Calculated properties

Task: estimate the LAK on r2SCAN geometries result for an O atom (bonded to 2 In, 1 Ga and 1 Zn; 3.16 Å from the defect) at an O vacancy (charge 0; the missing O was bonded to 3 In and 1 Ga; nearest metals In at 1.9 Å, In at 2.0 Å, In at 2.5 Å, Ga at 2.5 Å and Ga at 2.9 Å) in amorphous InGaZnO4 (remark: such values missed their lab check; a learned potential made the glass).
Answer: ¹⁷O quadrupolar coupling constant C_Q 2.70 MHz